Relaxed structures from a DFT study of Ta at the coincidence interface of Cu(001) with TiN(001)

They can include metastable forms and reference structures, such as a clean host or a free molecule. Learned potentials proposed many of the starting structures, and made any amorphous part.

A periodic cell (Cu104N36TaTi36), relaxed in r2SCAN with the first 31 atoms held:
177
Lattice="-7.5849 5.0566 0 -5.0566 -7.5849 0 3.7924 -2.5283 23.6599" pbc="T T T"
Ti -2.956 -7.203 19.231
Ti -5.434 -5.484 19.231
N -3.381 -5.057 19.236
Ti -1.305 -4.626 19.229
Ti -8.009 -3.838 19.235
Ti -3.754 -2.96 19.229
N -1.678 -2.529 19.236
Ti 0.374 -2.102 19.231
N 2.525 -1.682 19.234
Ti -2.104 -0.383 19.231
N -0.001 -0.001 19.191
Ti -4.635 1.309 19.235
N -2.529 1.681 19.234
N -0.866 -6.723 19.313
N 0.861 -4.191 19.315
N -5.921 -3.395 19.315
Ti -6.322 -1.265 19.269
N -4.193 -0.863 19.313
Cu -1.182 -6.408 21.412
Cu 1.172 -3.877 21.412
Cu -6.232 -3.709 21.412
Cu -3.877 -1.178 21.412
Cu -6.346 -6.317 21.674
Cu -3.788 -6.297 21.678
Cu -1.272 -1.289 21.678
Cu 1.286 -1.269 21.674
Cu -1.25 -8.886 21.751
Cu -3.756 -3.778 21.751
Cu -1.303 -3.808 21.751
Cu -3.809 1.3 21.751
Cu -6.322 -1.265 21.855
Cu -5.04 -6.36 1.54
Cu -10.086 -3.835 1.531
Cu -7.559 -3.828 1.534
Cu -7.551 -1.319 1.542
Cu -5.026 -1.293 1.548
Cu -5.02 1.222 1.531
Cu -2.498 1.233 1.534
Cu -7.547 3.761 1.535
Cu -5.019 -3.84 1.554
Cu -2.498 -3.829 1.551
Cu -10.071 -1.293 1.555
Cu -2.511 -1.31 1.556
Cu -7.562 1.236 1.554
Cu -6.29 -5.111 3.326
Cu -3.752 -5.116 3.335
Cu -11.333 -2.584 3.317
Cu -8.807 -2.599 3.332
Cu -6.272 -2.589 3.332
Cu -3.748 -2.581 3.346
Cu -1.215 -2.572 3.338
Cu -8.788 -0.059 3.33
Cu -6.271 -0.055 3.323
Cu -1.226 -0.057 3.323
Cu -3.742 -0.045 3.332
Cu -6.272 2.472 3.312
Cu -3.752 2.472 3.325
Cu -5.02 -6.403 5.098
Cu -10.078 -3.895 5.117
Cu -7.544 -3.885 5.124
Cu -5.013 -3.885 5.11
Cu -2.446 -3.869 5.093
Cu -10.064 -1.353 5.089
Cu -7.508 -1.34 5.103
Cu -4.99 -1.323 5.113
Cu -2.451 -1.31 5.127
Cu 0.08 -1.331 5.109
Cu -7.494 1.208 5.108
Cu -5 1.206 5.112
Cu -2.478 1.209 5.124
Cu -3.734 -5.21 6.84
Cu -8.822 -2.621 6.821
Cu -3.702 -2.63 6.82
Cu -8.736 -0.077 6.843
Cu -3.731 -7.736 6.925
Cu -6.244 -2.644 6.87
Cu -1.111 -2.587 6.875
Cu -6.217 -0.052 6.902
Cu -3.725 -0.039 6.899
Cu -1.163 -0.021 6.912
Cu -6.302 -5.162 6.954
Cu -6.223 2.418 7.025
Cu -3.788 2.412 6.971
Cu -2.39 -3.887 8.477
Cu -7.443 -1.296 8.544
Cu -2.433 -1.266 8.49
Cu -2.439 -6.489 8.57
Cu -4.885 -4.001 8.603
Cu -7.697 -3.821 8.563
Cu -4.934 -1.527 8.658
Cu 0.105 -1.37 8.738
Cu -4.95 -6.452 8.782
Cu -4.986 0.987 8.808
Cu -7.462 1.17 8.967
Cu -2.443 1.362 9.049
Cu -10.08 -4.11 9.253
Cu -6.27 -3.113 10.232
Cu -3.386 -5.054 10.255
Cu -1.674 -2.548 10.281
Cu -8.646 -2.127 10.371
Cu -3.566 -0.436 10.389
Cu -1.086 -0.216 10.495
Cu -3.556 -7.421 10.761
Ta -6.225 -0.763 10.887
Cu -5.683 -5.434 10.969
Cu -1.079 -4.749 11.016
Cu -8.135 -4.397 10.95
Cu -4.012 -2.795 10.983
Cu 0.627 -2.238 10.988
Cu -4.82 1.49 11.136
N -2.993 -7.149 12.942
Ti -5.954 -3.373 12.944
N -6.327 -1.181 12.905
N -5.514 -5.447 12.983
Ti -3.393 -5.032 12.958
N -1.316 -4.597 13.013
Ti -10.112 -4.14 13.005
N -8.047 -3.776 12.981
N -3.817 -2.926 12.995
Ti -1.729 -2.478 12.963
N 0.399 -2.09 12.998
Ti -8.501 -1.679 12.97
Ti -4.16 -0.808 13.017
N -2.126 -0.393 12.994
Ti -0.043 0.013 13.007
Ti -6.824 0.941 13.047
Ti -2.541 1.654 13.024
N -4.635 1.314 13.072
N -5.075 -7.565 15.033
N -7.596 -5.879 15.046
N -3.396 -5.039 15.02
N -10.133 -4.188 15.041
N -5.925 -3.344 15.033
N -1.71 -2.509 15.03
N -8.443 -1.665 15.041
Ti -6.337 -1.24 14.993
Ti -2.967 -7.137 15.079
Ti -5.49 -5.441 15.069
Ti -1.301 -4.621 15.084
Ti -8.018 -3.771 15.079
Ti -3.825 -2.937 15.076
Ti 0.402 -2.089 15.088
N -4.24 -0.827 15.072
Ti -2.13 -0.412 15.108
N -6.767 0.857 15.086
Ti -4.663 1.285 15.087
Ti -2.534 -9.255 17.162
Ti -5.064 -7.576 17.155
N -2.955 -7.155 17.188
Ti -0.844 -6.733 17.184
Ti -7.59 -5.893 17.163
N -5.484 -5.463 17.185
Ti -3.374 -5.051 17.159
N -1.273 -4.627 17.192
Ti 0.828 -4.218 17.193
N -8.012 -3.781 17.196
Ti -5.915 -3.351 17.187
N -3.808 -2.942 17.191
Ti -1.704 -2.514 17.165
N 0.409 -2.101 17.192
N -6.332 -1.256 17.208
Ti -4.233 -0.841 17.188
N -2.12 -0.412 17.203
N -4.649 1.271 17.204
Cu -2.5 -7.579 23.392
Cu 0.021 -7.632 23.426
Cu -7.539 -5.052 23.428
Cu -5.065 -5.062 23.395
Cu -2.489 -5.109 23.427
Cu -0.013 -5.078 23.43
Cu 0.038 -2.563 23.389
Cu 2.506 -2.57 23.428
Cu -5.018 -2.542 23.426
Cu -2.534 -2.52 23.439
Cu -5.044 0.003 23.429
Cu -2.531 -0.044 23.389
Cu 0.014 -0.019 23.416

A periodic cell (Cu104N36TaTi36), relaxed in r2SCAN with the first 31 atoms held:
177
Lattice="-7.5849 5.0566 0 -5.0566 -7.5849 0 3.7924 -2.5283 23.6599" pbc="T T T"
Ti -2.956 -7.203 19.231
Ti -5.434 -5.484 19.231
N -3.381 -5.057 19.236
Ti -1.305 -4.626 19.229
Ti -8.009 -3.838 19.235
Ti -3.754 -2.96 19.229
N -1.678 -2.529 19.236
Ti 0.374 -2.102 19.231
N 2.525 -1.682 19.234
Ti -2.104 -0.383 19.231
N -0.001 -0.001 19.191
Ti -4.635 1.309 19.235
N -2.529 1.681 19.234
N -0.866 -6.723 19.313
N 0.861 -4.191 19.315
N -5.921 -3.395 19.315
Ti -6.322 -1.265 19.269
N -4.193 -0.863 19.313
Cu -1.182 -6.408 21.412
Cu 1.172 -3.877 21.412
Cu -6.232 -3.709 21.412
Cu -3.877 -1.178 21.412
Cu -6.346 -6.317 21.674
Cu -3.788 -6.297 21.678
Cu -1.272 -1.289 21.678
Cu 1.286 -1.269 21.674
Cu -1.25 -8.886 21.751
Cu -3.756 -3.778 21.751
Cu -1.303 -3.808 21.751
Cu -3.809 1.3 21.751
Cu -6.322 -1.265 21.855
Cu -5 -6.361 1.547
Cu -10.05 -3.835 1.536
Cu -7.521 -3.829 1.542
Cu -2.458 -3.83 1.549
Cu -7.514 -1.312 1.536
Cu -4.989 -1.291 1.55
Cu -4.984 1.225 1.534
Cu -2.459 1.232 1.545
Cu -7.509 3.758 1.538
Cu -4.98 -3.84 1.557
Cu -10.034 -1.289 1.557
Cu -2.472 -1.311 1.563
Cu -7.525 1.237 1.558
Cu -8.756 -5.108 3.332
Cu -6.222 -5.108 3.333
Cu -3.686 -5.112 3.346
Cu -11.275 -2.582 3.319
Cu -8.751 -2.581 3.322
Cu -6.218 -2.582 3.33
Cu -3.688 -2.592 3.345
Cu -8.739 -0.051 3.347
Cu -6.227 -0.05 3.324
Cu -1.16 -0.07 3.332
Cu -3.689 -0.048 3.334
Cu -6.222 2.473 3.326
Cu -1.158 -2.585 3.352
Cu -4.915 -6.408 5.102
Cu -10.003 -3.859 5.112
Cu -4.932 -3.866 5.12
Cu -2.375 -3.877 5.149
Cu -7.466 -3.85 5.114
Cu -9.98 -1.347 5.115
Cu -7.445 -1.328 5.107
Cu -4.932 -1.323 5.099
Cu -2.387 -1.345 5.124
Cu 0.156 -1.34 5.129
Cu -7.425 1.196 5.144
Cu -4.945 1.195 5.106
Cu -2.386 1.191 5.095
Cu -3.652 2.424 6.832
Cu -6.151 -5.152 6.877
Cu -3.622 -5.206 6.887
Cu -8.758 -2.603 6.884
Cu -6.19 -2.581 6.895
Cu -3.675 -2.605 6.868
Cu -1.029 -2.614 6.918
Cu -8.601 -0.113 6.934
Cu -3.629 -0.081 6.856
Cu -1.077 -0.066 6.889
Cu -3.631 -7.703 6.979
Cu -6.122 -0.075 6.981
Cu -6.106 2.446 7.014
Cu -7.572 -3.92 8.49
Cu -2.303 -3.907 8.496
Cu -4.879 -3.894 8.586
Cu -2.436 -1.335 8.557
Cu -7.407 -1.407 8.743
Cu 0.1 -1.331 8.718
Cu -4.603 1.157 8.69
Cu -2.156 1.163 8.718
Cu -2.302 -6.451 8.758
Cu -4.778 -6.406 8.807
Cu -4.937 -1.383 8.856
Ta -7.133 1.173 9.139
Cu -10.16 -4.061 9.252
Cu -3.463 -4.872 10.27
Cu -6.288 -3.181 10.316
Cu -1.607 -2.636 10.322
Cu -3.458 -0.204 10.441
Cu -8.131 -5.076 10.482
Cu -8.601 -2.576 10.462
Cu -1.034 -0.208 10.48
Cu -3.433 -7.234 10.92
Cu -1.148 -5.042 10.88
Cu -4.013 -2.6 10.949
Cu -5.671 -5.462 11.007
Cu -6.346 -0.862 10.976
Cu -5.173 1.382 11.046
Cu 0.588 -2.024 11.082
Ti -1.767 -2.456 12.948
N -3.024 -7.144 12.97
N -5.544 -5.45 13.001
Ti -3.403 -5.041 12.969
N -1.331 -4.632 12.958
Ti -10.093 -4.153 12.99
N -8.066 -3.763 13.017
Ti -5.984 -3.336 12.979
N -3.856 -2.911 12.963
N 0.355 -2.066 13.033
Ti -8.466 -1.687 13.014
N -6.375 -1.229 13.003
Ti -4.272 -0.792 13.016
N -2.165 -0.386 13.012
Ti -0.084 0.025 13.026
Ti -6.87 0.876 12.994
N -4.698 1.302 13.003
Ti -2.588 1.675 12.991
N -3.412 -5.036 15.019
N -5.939 -3.347 15.046
N -1.738 -2.509 15.019
N -0.042 0.022 15.042
N -2.573 1.706 15.04
N -5.095 3.395 15.029
Ti -2.99 -7.145 15.072
Ti -5.519 -5.442 15.075
Ti -1.314 -4.61 15.079
Ti -8.03 -3.779 15.096
Ti -3.839 -2.935 15.067
Ti 0.375 -2.095 15.068
N -8.469 -1.667 15.055
Ti -6.364 -1.239 15.096
N -4.262 -0.821 15.054
Ti -2.158 -0.402 15.099
N -6.79 0.862 15.058
Ti -4.694 1.297 15.071
N -2.968 -7.157 17.188
Ti -0.856 -6.731 17.185
N -5.491 -5.466 17.187
Ti -3.382 -5.05 17.154
N -1.284 -4.626 17.192
Ti 0.816 -4.212 17.189
N -8.023 -3.782 17.209
Ti -5.922 -3.358 17.188
N -3.816 -2.94 17.19
Ti -1.711 -2.517 17.162
N 0.399 -2.1 17.187
Ti 2.513 -1.677 17.162
N -6.34 -1.254 17.223
Ti -4.237 -0.834 17.184
N -2.129 -0.412 17.201
Ti -0.022 0.007 17.158
N -4.661 1.272 17.196
Ti -2.544 1.693 17.161
Cu -5.022 -7.605 23.42
Cu -2.483 -7.579 23.396
Cu 0.039 -7.634 23.429
Cu -5.048 -5.063 23.397
Cu -2.47 -5.112 23.427
Cu 0.007 -5.073 23.431
Cu -7.519 -5.05 23.428
Cu 0.057 -2.563 23.39
Cu 2.525 -2.567 23.435
Cu -4.998 -2.539 23.425
Cu -2.513 -2.518 23.438
Cu -5.025 0.002 23.429
Cu -2.513 -0.041 23.393

A periodic cell (Cu104N36TaTi36), relaxed in r2SCAN with the first 31 atoms held:
177
Lattice="-7.5849 5.0566 0 -5.0566 -7.5849 0 3.7924 -2.5283 23.6599" pbc="T T T"
Ti -2.956 -7.203 19.231
Ti -5.434 -5.484 19.231
N -3.381 -5.057 19.236
Ti -1.305 -4.626 19.229
Ti -8.009 -3.838 19.235
Ti -3.754 -2.96 19.229
N -1.678 -2.529 19.236
Ti 0.374 -2.102 19.231
N 2.525 -1.682 19.234
Ti -2.104 -0.383 19.231
N -0.001 -0.001 19.191
Ti -4.635 1.309 19.235
N -2.529 1.681 19.234
N -0.866 -6.723 19.313
N 0.861 -4.191 19.315
N -5.921 -3.395 19.315
Ti -6.322 -1.265 19.269
N -4.193 -0.863 19.313
Cu -1.182 -6.408 21.412
Cu 1.172 -3.877 21.412
Cu -6.232 -3.709 21.412
Cu -3.877 -1.178 21.412
Cu -6.346 -6.317 21.674
Cu -3.788 -6.297 21.678
Cu -1.272 -1.289 21.678
Cu 1.286 -1.269 21.674
Cu -1.25 -8.886 21.751
Cu -3.756 -3.778 21.751
Cu -1.303 -3.808 21.751
Cu -3.809 1.3 21.751
Cu -6.322 -1.265 21.855
Cu -5.05 -6.323 1.535
Cu -10.101 -3.795 1.526
Cu -7.575 -3.785 1.53
Cu -2.514 -3.786 1.545
Cu -7.566 -1.273 1.541
Cu -5.04 -1.247 1.537
Cu -7.573 1.278 1.55
Cu -5.035 1.264 1.529
Cu -2.514 1.274 1.524
Cu -7.559 3.802 1.535
Cu -5.036 -3.799 1.551
Cu -10.083 -1.251 1.55
Cu -2.525 -1.267 1.55
Cu -8.826 -5.052 3.316
Cu -6.307 -5.055 3.312
Cu -3.769 -5.056 3.325
Cu -11.345 -2.52 3.316
Cu -8.831 -2.534 3.322
Cu -6.293 -2.522 3.317
Cu -3.777 -2.515 3.334
Cu -1.241 -2.513 3.325
Cu -8.817 0.006 3.33
Cu -6.292 0.007 3.322
Cu -3.761 0.016 3.329
Cu -1.249 0.007 3.316
Cu -6.289 2.536 3.315
Cu -5.034 -6.318 5.087
Cu -10.08 -3.797 5.11
Cu -7.553 -3.8 5.097
Cu -5.047 -3.8 5.091
Cu -2.5 -3.778 5.09
Cu -10.082 -1.26 5.108
Cu -7.547 -1.267 5.09
Cu -5.025 -1.248 5.106
Cu -2.488 -1.241 5.12
Cu 0.041 -1.247 5.086
Cu -7.538 1.286 5.089
Cu -5.018 1.286 5.107
Cu -2.495 1.284 5.122
Cu -3.777 -2.533 6.845
Cu -8.79 0.045 6.842
Cu -3.752 -7.608 6.888
Cu -6.3 -5.069 6.945
Cu -3.805 -5.06 6.854
Cu -6.27 -2.555 6.879
Cu -8.79 -2.536 6.851
Cu -1.185 -2.502 6.868
Cu -6.278 0.029 6.879
Cu -3.771 0.054 6.903
Cu -1.181 0.053 6.892
Cu -6.278 2.544 6.929
Cu -8.816 -5.049 6.958
Cu -2.436 -6.295 8.483
Cu -2.461 -1.173 8.478
Cu -7.589 -3.753 8.645
Cu -2.553 -3.744 8.554
Cu -7.472 -1.201 8.6
Cu -4.953 -6.381 8.741
Cu -4.988 -1.401 8.69
Cu 0.108 -1.307 8.741
Cu -5.027 -3.907 8.767
Cu -7.66 1.248 8.812
Cu -10.045 -3.723 8.868
Ta -5.06 1.27 8.896
Cu -2.429 1.388 9.002
Cu -3.379 -5.154 10.278
Cu -1.619 -2.413 10.283
Cu -6.356 -2.69 10.386
Cu -8.8 -2.038 10.352
Cu -3.565 -0.494 10.429
Cu -1.111 -0.081 10.485
Cu -3.661 -7.519 10.621
Cu -6.299 -0.275 10.605
Cu -5.715 -5.223 10.916
Cu 0.776 -2.44 10.885
Cu -1.095 -4.67 10.981
Cu -8.159 -4.309 10.951
Cu -3.954 -2.913 10.956
Cu -4.662 1.426 11.28
N -2.983 -7.182 12.949
Ti -1.708 -2.48 12.944
N -5.507 -5.477 12.964
Ti -3.383 -5.098 12.957
N -1.268 -4.643 12.977
Ti -10.136 -4.148 13.024
N -8.041 -3.81 12.979
Ti -5.937 -3.357 12.996
N -3.821 -2.948 12.971
N 0.417 -2.125 12.968
Ti -8.391 -1.696 12.963
N -6.332 -1.259 12.998
Ti -4.278 -0.857 13.011
N -2.117 -0.418 12.994
Ti -0.022 -0.017 12.986
Ti -2.51 1.612 13.024
Ti -6.766 0.835 13.054
N -4.638 1.252 13.158
N -3.382 -5.062 15.011
N -5.912 -3.377 15.049
N -1.701 -2.533 15.016
N -8.438 -1.689 15.043
N -0.01 -0.004 15.023
N -2.529 1.682 15.049
N -5.071 3.377 15.049
Ti -2.95 -7.151 15.076
Ti -5.479 -5.475 15.067
Ti -1.292 -4.641 15.066
Ti -8.019 -3.799 15.071
Ti -3.798 -2.964 15.065
Ti 0.4 -2.112 15.073
Ti -6.339 -1.272 15.113
N -4.229 -0.858 15.066
Ti -2.128 -0.436 15.091
N -6.762 0.838 15.08
Ti -4.643 1.265 15.113
Ti -2.538 -9.259 17.163
N -2.953 -7.165 17.189
Ti -0.84 -6.744 17.184
N -5.478 -5.477 17.184
Ti -3.372 -5.066 17.152
N -1.271 -4.637 17.189
Ti 0.828 -4.223 17.19
N -8.009 -3.793 17.198
Ti -5.909 -3.367 17.183
N -3.801 -2.955 17.188
Ti -1.697 -2.52 17.159
N 0.411 -2.109 17.19
N -6.328 -1.267 17.236
Ti -4.224 -0.854 17.195
N -2.115 -0.424 17.198
Ti -0.007 -0.005 17.153
N -4.643 1.261 17.214
Ti -2.522 1.679 17.166
Cu -5.05 -7.582 23.413
Cu -2.506 -7.559 23.389
Cu 0.01 -7.609 23.427
Cu -2.499 -5.087 23.428
Cu -0.019 -5.058 23.426
Cu -7.542 -5.03 23.425
Cu -5.073 -5.04 23.389
Cu 2.5 -2.55 23.427
Cu -5.023 -2.521 23.426
Cu -2.544 -2.497 23.431
Cu 0.03 -2.541 23.387
Cu -5.053 0.025 23.425
Cu -2.538 -0.023 23.389

A slab (Cu104N36TaTi36), relaxed in r2SCAN with the first 31 atoms held:
177
Lattice="-7.5849 5.0566 0 -5.0566 -7.5849 0 0 0 35.75" pbc="T T F"
Ti -5.434 -5.484 12.796
N -3.381 -5.057 12.801
Ti -8.009 -3.838 12.8
Ti -3.754 -2.96 12.795
Ti -10.541 -2.147 12.797
Ti -6.322 -1.265 12.835
Ti -2.104 -0.383 12.797
N -0.001 -0.001 12.756
Ti -8.89 0.43 12.795
Ti -4.635 1.309 12.8
N -2.529 1.681 12.799
N -9.263 2.527 12.801
Ti -7.211 2.954 12.796
N -5.06 3.374 12.799
N -5.921 -3.395 12.881
N -8.451 -1.667 12.879
N -4.193 -0.863 12.879
N -6.724 0.865 12.881
Cu -6.232 -3.709 14.977
Cu -8.767 -1.352 14.977
Cu -3.877 -1.178 14.977
Cu -6.413 1.179 14.977
Cu -6.346 -6.317 15.24
Cu -1.272 -1.289 15.243
Cu -11.373 -1.241 15.243
Cu -6.299 3.787 15.24
Cu -8.835 -3.83 15.317
Cu -3.756 -3.778 15.316
Cu -8.888 1.248 15.316
Cu -3.809 1.3 15.317
Cu -6.322 -1.265 15.42
N -5.481 -5.48 6.498
N -8.008 -3.792 6.499
N -3.796 -2.951 6.499
N -10.537 -2.107 6.498
N -6.323 -1.265 6.51
N -2.108 -0.423 6.498
N -8.849 0.421 6.499
N -4.637 1.262 6.5
N -7.164 2.95 6.498
Ti -1.691 -2.53 6.649
Ti -10.955 0 6.649
Ti -0.002 -0.001 6.641
Ti -2.531 1.688 6.649
Ti -5.058 3.367 6.649
Ti -5.899 -3.368 6.661
Ti -8.425 -1.689 6.661
Ti -4.22 -0.841 6.661
Ti -6.746 0.838 6.661
N -3.371 -5.058 8.605
N -5.9 -3.369 8.628
N -1.689 -2.528 8.605
N -8.426 -1.687 8.629
N -4.219 -0.842 8.629
N -0.002 -0.001 8.594
N -6.745 0.839 8.628
N -2.53 1.686 8.606
N -5.059 3.369 8.606
Ti -5.478 -5.474 8.655
Ti -8.005 -3.792 8.66
Ti -3.796 -2.947 8.66
Ti -10.532 -2.109 8.656
Ti -6.323 -1.265 8.675
Ti -2.114 -0.421 8.656
Ti -8.85 0.417 8.66
Ti -4.64 1.262 8.66
Ti -7.167 2.945 8.655
Ti -5.904 -3.371 10.73
Ti -1.688 -2.526 10.706
Ti -8.428 -1.686 10.731
Ti -4.218 -0.844 10.731
Ti -10.957 -0.004 10.706
Ti -0.002 -0.001 10.709
Ti -6.742 0.841 10.73
Ti -2.529 1.685 10.708
Ti -5.06 3.369 10.707
N -5.477 -5.478 10.764
N -8.006 -3.791 10.775
N -3.797 -2.949 10.774
N -10.535 -2.11 10.765
N -6.323 -1.265 10.804
N -2.111 -0.42 10.765
N -8.849 0.419 10.773
N -4.639 1.261 10.776
N -7.169 2.948 10.764
Cu -7.555 -5.037 17.001
Cu -5.081 -5.043 16.962
Cu -7.583 -2.555 16.998
Cu -10.1 -2.507 16.964
Cu -5.033 -2.526 16.997
Cu -2.551 -2.498 17.001
Cu -10.094 -0.033 16.999
Cu -7.611 -0.005 16.999
Cu -5.062 0.024 17
Cu -2.545 -0.025 16.961
Cu -0.002 -0.002 16.987
Cu -7.564 2.513 16.962
Cu -5.09 2.505 17
Cu -6.324 -6.328 18.769
Cu -8.86 -3.798 18.778
Cu -6.312 -3.789 18.788
Cu -3.791 -3.805 18.776
Cu -11.385 -1.263 18.77
Cu -8.847 -1.275 18.787
Cu -6.321 -1.267 18.783
Cu -3.799 -1.256 18.789
Cu -1.261 -1.268 18.772
Cu -8.854 1.274 18.776
Cu -6.333 1.258 18.787
Cu -3.782 1.265 18.777
Cu -6.318 3.795 18.77
Cu -7.581 -5.057 20.571
Cu -5.06 -5.064 20.572
Cu -10.121 -2.527 20.572
Cu -7.591 -2.534 20.57
Cu -5.051 -2.534 20.575
Cu -2.531 -2.53 20.571
Cu -10.114 -0.007 20.568
Cu -7.594 -0.001 20.573
Cu -5.059 0.004 20.572
Cu -2.524 -0.003 20.571
Cu -7.583 2.532 20.57
Cu -5.058 2.526 20.568
Cu -7.582 5.055 20.566
Cu -6.323 -1.266 22.349
Cu -6.318 -6.33 22.356
Cu -8.854 -3.794 22.36
Cu -6.32 -3.79 22.357
Cu -3.788 -3.801 22.36
Cu -11.38 -1.267 22.367
Cu -8.853 -1.266 22.365
Cu -3.792 -1.266 22.355
Cu -1.261 -1.267 22.357
Cu -8.855 1.265 22.352
Cu -6.324 1.265 22.356
Cu -3.793 1.263 22.355
Cu -6.321 3.791 22.365
Cu -7.581 -5.064 24.131
Cu -5.058 -5.063 24.145
Cu -7.575 -2.524 24.146
Cu -5.045 -2.531 24.143
Cu -7.589 0.006 24.139
Cu -5.059 -0.008 24.14
Cu -2.531 -0.005 24.145
Cu -7.595 2.523 24.149
Cu -5.067 2.514 24.149
Cu -10.116 -2.528 24.153
Cu -2.524 -2.524 24.151
Cu -10.11 0.008 24.156
Cu -0.009 -0.006 24.157
Cu -8.852 -3.799 25.904
Cu -6.306 -3.8 25.928
Cu -3.784 -3.794 25.946
Cu -6.31 -1.264 25.929
Cu -6.345 1.24 25.943
Cu -3.8 1.248 25.932
Cu -6.338 -6.314 25.952
Cu -11.368 -1.274 25.956
Cu -8.85 -1.261 25.958
Cu -3.785 -1.265 25.953
Cu -1.266 -1.25 25.964
Cu -8.852 1.277 25.968
Cu -6.328 3.792 25.957
Cu -7.648 -4.995 27.7
Cu -5.118 -5.037 27.698
Cu -4.998 -2.55 27.688
Cu -7.479 -2.524 27.684
Cu -2.49 -2.475 27.707
Cu -5.097 -0.057 27.693
Cu -7.621 -0.023 27.716
Cu -2.581 0.046 27.702
Cu -5.066 2.424 27.684
Cu -7.549 2.541 27.72
Cu -0.078 0.001 27.761
Cu -10.128 0.077 27.76
Ta -10.067 -2.576 27.865
Cu -11.482 -1.165 29.385
